cubic Cs2KGaCl6 (cesium potassium gallium chloride) (space group F-43m)
functional: PBE+D4
remark: doubtful: it includes the strain energy of another functional's geometry
mixing enthalpy with respect to Fm-3m Cs3GaCl6 and Fm-3m K3GaCl6: 37.03 meV atom⁻¹